Calculated properties

When chalcopyrite silver indium telluride is calculated with HSE06 hybrid DFT, the calculated minimum direct energy gap is 0.99 eV. In the lab, it shows a smallest direct gap of 1.12 eV (300 K, absorption).

We ran HSE06 hybrid DFT on Al5C3N (P63mc) and found that its calculated minimum direct energy gap is 2.45 eV.

When AlBiF6 (R-3) is calculated with HSE06 hybrid DFT, the calculated minimum direct energy gap is 7.07 eV.

We ran HSE06 hybrid DFT on ordered In2Se1.75S1.25 (Imm2) and found that its calculated minimum direct energy gap is 1.54 eV.

When LaYI2Cl4 (C2) is calculated with HSE06 hybrid DFT, the calculated minimum direct energy gap is 4.84 eV, the mass density is 3.01 g/cc and the E_hull (compound itself excluded from the hull) is 34 meV per atom.

When delafossite cuprous aluminate (R-3m) is calculated with HSEsol, the calculated minimum direct energy gap is 3.90 eV, the mass density is 5.23 g/cc and the E_hull (compound itself excluded from the hull) is -37 meV per atom. In the lab, CuAlO2 (R-3m) shows a density of 5.06 g/cm³ (delafossite).

We ran HSE06 hybrid DFT on GaTeBr (Pnnm) and found that its calculated minimum direct energy gap is 2.92 eV and its calculated band gap with SOC is 2.65 eV.

We ran HSE06 hybrid DFT on Bi6TeO12 (R-3) and found that its calculated minimum direct energy gap is 3.74 eV.

When sodium bismuthate (P-1) is calculated with HSE06 hybrid DFT, the calculated minimum direct energy gap is 2.65 eV.

We ran HSE06 hybrid DFT on SbB7O12 (P-1) and found that its calculated minimum direct energy gap is 6.15 eV.

When Na2TaNbSe2S2 (P-6m2) is calculated with HSE06 hybrid DFT, the calculated minimum direct energy gap is 0.73 eV, the calculated band gap with SOC is 0.52 eV, the mass density is 5.98 g/cc and the E_hull (compound itself excluded from the hull) is 35 meV per atom.

We ran HSE06 hybrid DFT on InIrB2O6 (R-3) and found that its calculated minimum direct energy gap is 4.19 eV.

When CsMg4P3 (P4/mmm) is calculated with HSE06 hybrid DFT, the calculated minimum direct energy gap is 2.17 eV and the calculated band gap with SOC is 2.05 eV.

When AlLaLiPN4 (I-4) is calculated with HSE06 hybrid DFT, the calculated minimum direct energy gap is 4.72 eV, the calculated band gap with SOC is 4.24 eV, the mass density is 4.64 g/cc and the E_hull (compound itself excluded from the hull) is 4 meV per atom.

We ran HSE06 hybrid DFT on Gd4Lu2Al9SiO23N (C2) and found that its calculated minimum direct energy gap is 4.44 eV and its calculated band gap with SOC is 4.43 eV.

When Ga3MgLa3Ge2O14 (P321) is calculated with HSE06 hybrid DFT, the calculated minimum direct energy gap is 5.05 eV.

When BaPdO2 (Cmcm) is calculated with HSE06 hybrid DFT, the calculated minimum direct energy gap is 3.75 eV and the calculated band gap with SOC is 3.40 eV.

We ran HSE06 hybrid DFT on Be3B2O3N2 (R3m) and found that its calculated minimum direct energy gap is 8.25 eV.

When Ir2SrAs2 (P3221) is calculated with r2SCANh, the calculated minimum direct energy gap is 0.60 eV, the calculated band gap with SOC is 0.47 eV, the mass density is 10.09 g/cc and the E_hull (compound itself excluded from the hull) is -36 meV per atom.

We ran HSE06 hybrid DFT on Cd5Hg5Te2S8 (P21) and found that its calculated minimum direct energy gap is 0.98 eV.

When IrTi2O6 (P42/mnm) is calculated with r2SCANh, the calculated minimum direct energy gap is 0.86 eV, the mass density is 6.77 g/cc and the E_hull (compound itself excluded from the hull) is 73 meV per atom.

When half-Heusler MgLiSb (F-43m) is calculated with HSE06 hybrid DFT, the calculated minimum direct energy gap is 2.51 eV and the calculated band gap with SOC is 1.44 eV.

We ran HSE06 hybrid DFT on monoclinic yttrium oxytungstate and found that its calculated minimum direct energy gap is 4.89 eV.

We ran HSE06 hybrid DFT on B-type yttria and found that its calculated minimum direct energy gap is 5.82 eV. In experiments on Y2O3 (Ia-3), the band gap is 5.6 eV (approximate value).

When PuLuO4 (Fddd) is calculated with HSE06 hybrid DFT, the calculated minimum direct energy gap is 2.28 eV.

When ordered Hg0.5Cd0.5O (R-3m) is calculated with HSE06 hybrid DFT, the calculated minimum direct energy gap is 2.02 eV, the mass density is 8.61 g/cc and the E_hull (compound itself excluded from the hull) is -26 meV per atom.

When Be4BPS4 (Pmn21) is calculated with HSE06 hybrid DFT, the calculated minimum direct energy gap is 2.97 eV.

When magnesium oxalate (P21/c) is calculated with HSE06 hybrid DFT, the calculated minimum direct energy gap is 5.30 eV.

We ran r2SCAN-L on Sr2Ge (Fm-3m) and found that its calculated minimum direct energy gap is 0.48 eV.

When ScCs3Br6 (R-3c) is calculated with HSE06 hybrid DFT, the calculated minimum direct energy gap is 4.74 eV and the calculated band gap with SOC is 4.63 eV.

When CuBi2O6 (I4/m) is calculated with HSE06 hybrid DFT, the calculated minimum direct energy gap is 1.21 eV.

We ran r2SCAN meta-GGA on LiBa3AlSb2Se2 (P2/m) and found that its calculated minimum direct energy gap is 0.84 eV.